{"formula": "Mo5Ru3Al2", "sg": "P4/mmm, #123", "xc": "r²SCAN", "resistivity–MFP product [10⁻¹⁶ Ω m²]": 15.0, "resistivity × electron MFP, best axis [10⁻¹⁶ Ω m²]": 11.8, "ρλ along the worst axis [10⁻¹⁶ Ω m²]": 32.7, "signed spin polarisation of the current (majority +, minority −) [%]": 0.00}
{"formula": "Sr3LaTi4N8", "sg": "Pmm2, #25", "xc": "r²SCAN", "resistivity–MFP product [10⁻¹⁶ Ω m²]": 51.1, "resistivity × electron MFP, best axis [10⁻¹⁶ Ω m²]": 31.7, "ρλ along the worst axis [10⁻¹⁶ Ω m²]": 83.7, "signed spin polarisation of the current (majority +, minority −) [%]": 0.00}